Computed values

Compound & Symmetry & Case & Theory & Remark & Result \\
\hline
YCuTe₂ & P3m1, No. 156 & - & r2SCAN & - & ε_∞ (r2SCAN) 10.99 \\
DyPtGa & Pnma & - & PBEsol & - & average linear CTE at 300 K from full quasi-harmonic PBEsol calculations 12.1 ppm/°C; proportion of the positive thermal expansion contribution cancelled by negative-Grüneisen phonons at 300 K in PBEsol 0.0 % \\
BaTi₂SnO₆ & R3m, No. 160 & - & r²SCAN with independent particles and HSE06's gap, where absorption reaches 1 per μm & by direct transitions alone, 0.21 eV above the indirect gap & absorption onset (α = 1 μm⁻¹) 2.87 eV \\
AuGaSn & P2₁3, No. 198 & - & r²SCAN+rVV10 & - & solar absorptivity of a planar surface 21 %; localised surface plasmon Q factor (−ε_1/ε_2) for 633 nm light 0.81; optical reflectivity at a wavelength of 633 nm 74 %; T_vis (daylight, 10 nm thick film) 17 %; polarization-dependent reflectance difference (633 nm) 0 points; average interband ε_2 from 800 to 2500 nm 54.4 \\
Ba₄P₂I & R3̄m, No. 166 & - & optB86b-vdW & - & volumetric mass density 4.05 g/cm³; energy relative to competing phases 33 meV per atom; DOS at E_F 0.32 per eV per atom \\
CaTa₂O₆ & P3̄1m, No. 162 & gap: HSE06, wavelength: 589, thickness: 500 & r²SCAN with independent particles and HSE06's gap, at 589 nm & - & refractive index at 589 nm (for photon energies below the direct gap) 2.02; birefringence Δn at 589 nm for a photon energy below the direct gap 0.146 \\
Li₃ScGeO₅ & P1, No. 1 & - & r²SCAN+rVV10 & - & volumetric mass density 3.27 g/cm³; energy relative to competing phases 126 meV per atom; cohesive energy per atom 5.24 eV atom⁻¹ \\
KSn₂F₅ & I4/mmm, No. 139 & - & r²SCAN+rVV10 & - & volumetric mass density 4.69 g/cm³; energy relative to competing phases -9 meV per atom; cohesive energy per atom 4.18 eV atom⁻¹ \\
ZnIn₂Se₂S₂ & C2, No. 5 & - & r2SCAN & - & m_h* along the heaviest direction 4.78 m₀; VB1–VB2 splitting at the VBM 0.20 eV; minimum interband spacing to the next-higher band over near-edge electron states 1.37 eV; smallest energy separation to the next band among states near the valence band maximum 0.12 eV \\
LiBi₃S₅ & C2/m, No. 12 & - & r²SCAN+rVV10 & - & volume 23.9 Å³ per atom \\
YMgCd₂ & Fm3̄m, No. 225 & - & PBEsol & - & minimum eigenvalue of the electron-phonon resistivity tensor ρ_e-ph at 300 K 11.31 μΩ cm; resistivity anisotropy ρ_max/ρ_min 1.00; Ziman resistivity ρ_e-ph at T = 77 K 2.21 μΩ cm; phonon-limited (1/ρ)(dρ/dT) at T = 300 K 0.35 % per K; electron mean free time in the Drude model at 300 K 15.6 fs; Drude plasma frequency ω_p from PBEsol 5.27 eV \\
TiPd₇ & Fm3̄m, No. 225 & - & r2SCAN & - & width of the spectral range with hyperbolic behavior 0.00 eV; C* 4; L* colour parameter 82; color coordinate a* 4; b* (yellowness/blueness) 0.00; smallest principal plasma frequency ħω_p 4.37 eV \\
Cs₂CrSnBr₆ & P4/mmm, No. 123 & - & r²SCAN+rVV10 & - & E_f -1.39 eV atom⁻¹ \\
Na₅AgSb₂S₆ & Pm, No. 6 & - & HSE06 & - & calculated E_gap 3.01 eV \\
Sr₂TlN & Cmcm, No. 63 & - & r²SCAN+rVV10 & - & largest principal plasma frequency 3.89 eV; difference between the maximum and minimum plasma frequencies 3.07 eV \\
HoCuAgIn & F4̄3m, No. 216 & - & r2SCAN & 4f moments left out & magnetic moment 0.00 μB/atom \\
LaPt₂Sn₂ & P4/nmm, No. 129 & - & r2SCAN & - & volume 22.8 Å³ per atom \\
ZrSnTe & P4/nmm, No. 129 & - & phonons alone in r²SCAN, at 300 K & - & 300 K mean free path of conduction electrons 15.8 nm \\
La₃O₃(BO₃) & Cmc2₁, No. 36 & - & r2SCAN & - & volumetric mass density 5.74 g/cm³; energy relative to competing phases 100 meV per atom; cohesive energy per atom 6.92 eV atom⁻¹ \\
InGa₂Se₃ & Cm, No. 8 & - & r2SCAN & - & E_f -0.68 eV atom⁻¹ \\
CsAuSe & Cmcm, No. 63 & - & r²SCAN+rVV10 & - & ε_s 7.2 \\
Zr₃Cd & I4/mmm, No. 139 & non-spin-polarized & r2SCAN & - & volumetric mass density 7.25 g/cm³; DOS at E_F 0.605 per eV per atom \\
BaAuSi & P6̄m2, No. 187 & - & r2SCAN & - & E_f -0.66 eV atom⁻¹ \\
Ba2AcTaO6 & R3 & - & HSE06 & - & calculated E_gap 5.46 eV \\